DFT results

compound	system	theory	remark	quadrupole coupling C_Q of ¹⁷O [MHz]
non-crystalline InGaZnO₄ formed by cooling at 3 kelvin per picosecond	O atom (bonded to 1 In and 2 Ga; 3.60 Å from the defect) at an O vacancy (charge 0; the missing O was bonded to 2 Ga and 1 Zn; nearest metals Ga at 1.4 Å, Zn at 1.4 Å, Ga at 2.1 Å, Zn at 3.5 Å and Zn at 3.6 Å)	HSE06 on r2SCAN geometries	such values missed their lab check; a learned potential made the glass	5.42